Simulation summary

formula	space group	case	method	remark	activation energy of diffusion at a fixed vacancy concentration [eV]
ZrSi2	Cmcm	vacancy-assisted Ta migration, on Zr's site, paired with a Zr vacancy, axes c < a < b	r2SCAN	this method missed its lab check	4.94